Computed values

HSE06 hybrid DFT gives K₂HgSnTe₄ [I4̄, tetragonal] a computed band gap of 1.48 eV.
r2SCAN meta-GGA gives Sc<sub>4</sub>CN<sub>3</sub> [Pm-3m] a computed band gap of 0.00 eV.
HSE06 hybrid DFT predicts that AcVO<sub>4</sub> [I4<sub>1</sub>/a] has a computed band gap of 4.88 eV.
HSE06 hybrid DFT predicts that (NH<sub>4</sub>)<sub>2</sub>Pb<sub>2</sub>BiTe<sub>3</sub>F<sub>3</sub> [R3m] has a computed band gap of 1.68 eV.
HSE06 hybrid DFT gives Nb<sub>2</sub>Ru<sub>4</sub>CdSn [I4<sub>1</sub>/amd] (remark: without spin-orbit coupling) a computed band gap of 0.10 eV.
HSE06 hybrid DFT gives TeSe<sub>2</sub> [R-3m] a computed band gap of 0.41 eV.
r2SCAN meta-GGA gives Mn<sub>3</sub>Sb [Cmcm] a computed band gap of 0.00 eV.
HSE06 hybrid DFT gives thortveitite-type indium germanate [C2/m] a computed band gap of 3.89 eV. As measured, it has a band gap of 4.43 eV.